First-principles data

silver subfluoride (Ag2F) [P-3m1], (11-20)-oriented surface, 6.1 Å film by PBE -> average nearest-neighbor distance ⟨d_NN⟩ 2.454 Å, slab thickness d between the centres of the outermost atoms 4.582 Å, shortest nearest-neighbor distance 2.446 Å
Cs2HgO2 [I4/mmm], (110)-oriented surface, 6.4 Å film by LDA -> electron affinity (EA) 1.70 eV
Cu2ZrPd [P4/mmm] by r2SCAN (remark: doubtful: it includes the strain energy of another functional's geometry) -> CuZr–CuPd mixing energy (Pm-3m endmembers as reference) -3.972 meV/atom
rocksalt TaC [Fm-3m], neutral tantalum monovacancy, 32-atom cell, Ta-rich by r2SCAN (remark: doubtful) -> formation energy E_f 4.02 eV